First-principles data

formula; case; method; remark; result
gaseous SiF2I; name: difluoroiodosilyl radical; binary-encounter-Bethe (BEB) theory on Hartree-Fock orbitals with an ωB97M-V threshold; this method missed its lab check; maximum total ionisation cross section by electron impact 8.94 Å²
gaseous SnFI2; name: fluorodiiodotin; binary-encounter-Bethe (BEB) theory on G0W0 levels//ωB97X-D3(BJ); this method missed its lab check; maximum total ionisation cross section by electron impact 15.4 Å²
gaseous Nb(SiMe3)F4; name: tetrafluoro(trimethylsilyl)niobium; binary-encounter-Bethe (BEB) theory on G0W0 levels//ωB97X-D3(BJ); not checked against measurements; "maximum total ionisation cross section by electron impact 21.2 Å²; peak position of the electron-impact ionization cross section 86 eV"
gaseous MgCl(SMe); name: chloro(methanethiolato)magnesium; binary-encounter-Bethe (BEB) theory on G0W0 levels//ωB97X-D3(BJ); this method missed its lab check; maximum total ionisation cross section by electron impact 13.7 Å²